Simulation summary

nickel digermanide [C2/m, #12]
functional: HSEsol
calculated bandgap energy: 0.00 eV

Ti₂Co₆B [Fm3̄m, #225]
functional: DFT (r2SCAN)
remark: doubtful: two programs disagree under PBEsol
magnetic moment per atom: 0.33 μB/atom